DFT results

[LAK on r2SCAN geometries] amorphous InGaZnO4, In atom (bonded to 6 O at 2.11 to 2.41 Å), undefected host, quenched structure no. 3 (remark: such values missed their lab check, which had only other elements; a learned potential made the glass; the sign means little, as η is near 1): indium-115 quadrupolar coupling C_Q = -222 MHz